r2SCAN+rVV10 gives the etch step (*O)3Si(CH3) + HF(g) + HF(g) → (*O)3SiF + CH4(g) + HF(g) (HF replacing CH3, with a second HF as the proton's relay) on amorphous SiO2 with 4.1 Si-CH3 per nm² (at the Si that starts bonded to O at 1.61, O at 1.64, O at 1.66 and C at 1.84 Å, whose 1.84 Å bond breaks, 1.45 nm² cell) (remark: one patch of a glass that a learned potential made; one site of one small amorphous model) a Si-F distance at the transition state (a bond that the reaction forms) of 2.30 Å, a F-H distance at the transition state (a bond that the reaction forms) of 1.18 Å, a C-H distance at the transition state (a bond that the reaction forms) of 1.20 Å, a F-H distance at the transition state (a bond that the reaction breaks, shorter of two) of 1.11 Å, a F-H distance at the transition state (a bond that the reaction breaks, longer of two) of 1.52 Å and a Si-C distance at the transition state (a bond that the reaction breaks) of 2.05 Å. r2SCAN+rVV10 gives the etch step (*Si)SiF3 + *Si-F → *Si + *Si + SiF4(g) (SiF4 leaving, with a neighbour's F; once the site has reacted with 2 F2) on Si(111) capped by a monolayer of F, one on each topmost Si (surface area of 1.15 nm² per cell) (remark: an adsorbed atom starts beneath the surface) a Si-F distance at the transition state (a bond that the reaction forms) of 1.67 Å, a Si-F distance at the transition state (a bond that the reaction breaks) of 2.15 Å, a Si-Si distance at the transition state (a bond that the reaction breaks) of 2.94 Å and a lower bound on the transition state's imaginary frequency of 201 cm-1. r2SCAN+rVV10 predicts that the etch step (*N)2(*NH)SiF + HF(g) + HF(g) → (*N)(*NH)SiF2 + *NH + HF(g) (HF breaking the Si-N back bond (to *N), with a second HF as the proton's relay) on β-Si3N4(0001) with 6.0 × 10^14 cm⁻² NH2 and 6.0 × 10^14 cm⁻² NH (surface area of 1.50 nm² per cell) (remark: the saddle covers only part of the step) has a Si-F distance at the transition state (a bond that the reaction forms) of 1.65 Å, a F-H distance at the transition state (a bond that the reaction forms) of 0.94 Å, a N-H distance at the transition state (a bond that the reaction forms) of 1.02 Å, a F-H distance at the transition state (a bond that the reaction breaks, shorter of two) of 2.57 Å, a F-H distance at the transition state (a bond that the reaction breaks, longer of two) of 3.73 Å and a Si-N distance at the transition state (a bond that the reaction breaks) of 2.34 Å.